First-principles data

Formula, System, Functional, Remark, Electron barrier [eV], Hole barrier [eV]
Si in place of In at the interface of Au(001) on InP(001), 1.43×10¹⁴ per cm², HSE06 hybrid DFT, a nearly equal site gives another shift; the Fermi level reaches a band edge; an idealized interface; the same calculation in r2SCAN failed its lab check on Si and Ge, -0.12, 1.47
P6₃/mmc molybdenum diselenide (0001) with an I4/mmm zirconium trialuminide (001) overlayer, -, r²SCAN+rVV10 with HSE06 band edges, this method failed a lab check: a barrier's change between two metals on one substrate, 0.42, 0.98